[r2SCAN+rVV10] α-cristobalite SiO2(101) surface with 4.9 single silanol groups per nm², loss peak (mostly the C-H stretch of CH bonded to two C and Hf) in the infrared difference spectrum (after less before, reacting groups only, field normal to the surface, 20 cm-1 line width) of the step O-Hf(C5H5)2Cl* + H2O → O-Hf(C5H5)2(OH)* + HCl (earlier: HfCp2Cl2 binds at O-H and loses Cl as HCl), 1.6 nm² cell (remark: not checked against measurements; the product may have lower forms): IR int. loss (normalized per cell, height-matched single line) = 2.0 km/mol